Calculated properties

Calculations on F substituting for O (FO) in Ca2PtSnO6 (P21/c) (site 4e at 0.14 0.2 0.45, in the growth that favours it most) with r²SCAN with HSE06 band edges (remark: further charges may be stable) yield a defect formation energy at mid-gap of 1.47 eV.

With r2SCAN, we obtain for a disordered solid solution of (Gd0.875La0.125)2CuO4 (I4/mmm) an enthalpy of formation of -2.87 eV atom⁻¹.

Calculations on the epsilon-Fe2N(10-10) surface (P-31m) (top layer half a layer of Fe2N, then Fe2N and Fe2N) with r2SCAN yield a μ_loc (topmost Fe atoms) of 2.53 Bohr magnetons.

With r²SCAN+rVV10, we obtain for the (001) surface of CsCuBr3 (C2221) (ending in half a plane of CsBr over Br) an offset of occupied surface levels above the VB edge of 0.10 eV, an unoccupied surface-state position below the conduction band edge of 0.14 eV and a mean in-plane tensile surface stress of 0.1 N/m.

With DD-RSH-CAM, we obtain for Au in an interstitial position (Au_i) in sinoite (Si2ON2) (remark: further charges may be stable) a free-to-bound emission linewidth at 300 K (hole capture in charge state 0) of 0.68 eV.

Calculations on Sn on In's site in CaInF5 (C2/c) (in the growth that favours it most) with r²SCAN with HSE06 band edges yield a formation energy (charge +1, Fermi level at VBM) of -4.59 eV, a formation energy (charge 0, Fermi level at VBM) of 1.34 eV and a formation energy (charge -1, Fermi level at VBM) of 6.66 eV.

With r2SCAN, we obtain for the (10-10) surface of Ti2AlN (P63/mmc) (ending in half a plane of N over Ti2Al) a mean in-plane tensile surface stress of 0.2 N/m.

Calculations on antisite Cu on the Sr sublattice (CuSr) in SrCu2O4 (I41/a) with r²SCAN with HSE06 band edges (remark: further charges may be stable) yield an unpaired electron count at charge +1 of 2, an unpaired electron count at charge 0 of 1 and an unpaired electron count at charge -1 of 0.00.

With HSE06, we obtain for Mg on Hf's site next to Nb on Hf's site in monoclinic HfO2 (P21/c) a binding energy Eb (EF at midgap, positive if bound) of 0.65 eV, a binding energy Eb (EF at the CBM, positive if bound) of -0.39 eV and a binding energy Eb (neutral pair from neutral constituents, positive if bound) of 2.58 eV.

Calculations on a disordered solid solution of Zn0.943Pb0.057Te (F-43m) with r²SCAN+rVV10 yield an average volume per atom of 28.9 Å³/atom.

Calculations on antisite Cu on the In sublattice (CuIn) in CuAuIn2S4 (Fmm2) (in the growth that favours it most) with r²SCAN with HSE06 band edges (remark: further charges may be stable) yield a defect formation energy at mid-gap of 0.61 eV.

Calculations on the NdZnSn(10-14) surface (P63/mmc) (top layer Zn, then Sn) with r2SCAN yield an outward displacement of the outermost Zn atoms relative to the slab centre of -0.72 Å.

With r2SCAN, we obtain for the MgZnO2(0 1 0) surface (Pna21) (top layer MgZnO2, then MgZnO2, pattern: 1 of 2 that end so) an offset of occupied surface levels above the VB edge of 0.18 eV and a mean in-plane tensile surface stress of -0.4 N/m.

Calculations on the (110) surface of FeCr2Se4 (C2/m) (ending in half a plane of Fe over Se) with r2SCAN yield a μ_loc (topmost Fe atoms) of 3.30 Bohr magnetons and a μ_loc (topmost Cr atoms) of 2.95 Bohr magnetons.

Calculations on Mg substituting for Y (MgY) in La3YO6 (Ia-3) (in the growth that favours it most) with r²SCAN with HSE06 band edges (remark: further charges may be stable) yield a defect formation energy at mid-gap of 1.45 eV.

Calculations on the (20-1) surface of brannerite-type MgV2O6 (C2/m) (ending in O over V, from the bulk band edges) with HSE06 yield an ionization potential of 10.25 eV.

With r2SCAN, we obtain for the Ca5Pd2(1 1 0) surface (C2/c) (top layer Ca, then Pd) a mean in-plane tensile surface stress of 0.1 N/m.

Calculations on the (001) surface of Mg4(CN2)N2 (Pnma) (ending in Mg over N) with r2SCAN yield an outward displacement of the outermost Mg atoms relative to the slab centre of -0.12 Å.

With r²SCAN with HSE06 band edges, we obtain for Ho substituting for Sr (HoSr) in SrZr(PO4)2 (P-1) (in the growth that favours it most) (remark: further charges may be stable) a formation energy (charge +1, Fermi level at VBM) of -2.33 eV and a formation energy (charge 0, Fermi level at VBM) of 2.35 eV.

With r2SCAN, we obtain for the CuAl3As2Se2(1 1 4) surface (P-4m2) (top layer CuAl3As2Se2, then CuAl3As2Se2, from the bulk band edges) an EA of 3.64 eV.

With HSE06, we obtain for N on S's site in chalcopyrite AgInS2 (I-42d) a (1+/0) charge transition level above the VBM of 0.11 eV, a (1+/0) charge transition level below the CBM of 1.42 eV, a (0/1-) charge transition level above the VBM of 0.67 eV and a (0/1-) charge transition level below the CBM of 0.85 eV.

Calculations on the (0001) surface of SbSiSe3 (R-3) (ending in 3 Se over Si) with r²SCAN+rVV10 yield a surface energy γ of 0.14 J/m^2.

With r2SCAN, we obtain for migration of the Ga interstitial in diamond-cubic Ge (charge state +1) an Em (3D) of 1.13 eV.

Calculations on the (100) surface of SrCdGe (Pnma) (ending in Sr over Cd) with r2SCAN yield a mean in-plane tensile surface stress of 0.8 N/m.

Calculations on the LiMo2SbO8(0 0 1) surface (C2/c) (top layer half a layer of LiO2, then O, from the bulk band edges) with r2SCAN yield an EA of 5.44 eV.

Calculations on the (001) surface of GdAlO3 (Imma) (ending in half a plane of O over O, from the bulk band edges) with r2SCAN yield an ionization potential of 7.19 eV.

With r2SCAN, we obtain for the Ba3LaInO6(10-11) surface (R-3c) (top layer half a layer of BaLa, then O) a surface energy γ of 1.10 J/m^2.

With HSE06, we obtain for the K2NiZr2F12·6H2O(0 0 1) surface (P21/c) (top layer H, then 2 F, from the bulk band edges) an EA of 2.01 eV.

With r²SCAN+rVV10, we obtain for the Cu2ZnSnTe3Se(0 1 0) surface (Cm) (top layer half a layer of CuTe, then CuTe) a work function φ of 5.22 eV.

With r²SCAN with HSE06 band edges, we obtain for C substituting for Sb (CSb) in Ti2Ni2GaSb (I-42d) (in the growth that favours it most) (remark: further charges may be stable) a defect formation energy at mid-gap of 4.83 eV.

Calculations on the (011) surface of SrMg5Ga2 (Immm) (ending in Sr over Mg) with r2SCAN yield a work function φ of 2.47 eV.

Calculations on the (0001) surface of HoMgIn (P-62m) (ending in Ho3In over Mg3In2) with r2SCAN yield a work function φ of 3.59 eV.